DFT results

| compound | space group | system | method | remark | result |
|---|---|---|---|---|---|
| (1 1 0) W2MoSi6 surface | C2/m, No. 12 | 8.5 Å thick layer | WC+SOC | - | calculated bandgap energy 0.00 eV |
| Cd2Sn3O8 | C2/m, No. 12 | - | r²SCAN | - | mean atomic volume 13.7 Å³/atom |
| (1 0 0) GeSiN2O surface | P21, No. 4 | 14.4 Å thick layer | PBE | doubtful: it includes the strain energy of another functional's geometry | γ_surf 1.62 J/m^2 |
| TiSiC2 | R3m | neutral Si-on-C antisite (next to 1 Si and 3 Ti), under -1% of biaxial strain in the (0001) plane (on the ordered crystal's own axes), 64-atom cell, from the pure elements | RPBE | doubtful: it includes the strain energy of another functional's geometry | formation enthalpy 3.91 eV |
| L12 PtAu3 | - | - | WC | doubtful | Fermi-surface average of vF 6.917 10⁵ m/s |
| In2GaAl3N6 | P31m, No. 157 | - | MACE-MPA-0+D3(BJ) (machine-learned potential) | - | mean atomic volume 12.2 Å³/atom |
| PbSi3C3Sn | - | phosphorus replacing carbon (P_C) (site 1 of 3) in a sheet, 16.7% P-doped | PBE | doubtful | DOS within ~0.4 eV of EF 0.111 states/eV per atom |
| (0 1 0) YScInN3 surface | Imm2, No. 44 | 9.5 Å thick layer | PW91 | - | IP 3.74 eV |
| lutetium(III) selenide (Lu2Se3) | Immm, No. 71 | - | r²SCAN | - | mean atomic volume 27.3 Å³/atom |
| HfTaN2 | P-6, No. 174 | - | PBE | - | DOS within ~0.4 eV of EF 0.366 states/eV per atom |
| Nb3SbO10 | Cm, No. 8 | - | PBEsol | - | alloy formation enthalpy from the Cmcm parent compounds Sb2O5 and Nb2O5 16.41 meV atom⁻¹ |
| GeSi2N4 | Cc, No. 9 | boron replacing silicon (B_Si) (site 2 of 2), 12.5% B-doped | PBEsol | - | net magnetic moment of the simulation cell (spin only) 0.998 μB; largest local magnetic moment (spin contribution) 0.059 μB |